Simulation summary

formula	symmetry	system	method	remark	computed bandgap [eV]	experiment
MgCs2C2O6	R-3m, rhombohedral	-	PBEsol0	doubtful: it relaxed to a cell whose proportions differ from the given one's by over 8%	6.34	-
In3Al2As5	R3m	+4.5% uniaxial strain along [0001], other dimensions held	hybrid DFT (HSE06)	-	0.56	-
TiSc2SiC	P4/mmm, tetragonal	at the lattice parameters of Sc2TiGaC	hybrid DFT (HSE06)	-	0.00	-
magnesium metasilicate post-perovskite	-	uniaxial [010] strain of +2%	DFT (PBEsol)	-	4.75	unstrained MgSiO3 (enstatite, Pbca): band gap = 8.8 eV (300 K, normal-incidence specular reflectance)
Al3Co	P4/mmm, tetragonal	-	HISS	-	0.00	-
AlSc2F9	P-3m1, trigonal	ε_biax = -2.4% in the (0001) plane, all other strains zero	hybrid DFT (HSE06)	-	9.22	-
SnPdAu	F-43m, cubic	-	hybrid DFT (HSE06)	-	0.00	-
AlZrAu2	P4/mmm, tetragonal	at the lattice parameters of Au2AgAl	hybrid DFT (HSE06)	-	0.00	-